Computed values

compound; symmetry; system; theory; density of states within about 0.2 eV of the Fermi energy [states/eV per atom]
TaMoN2; P-3m1; (10-10) surface, 7.5 Å film; GGA-PBE; 0.457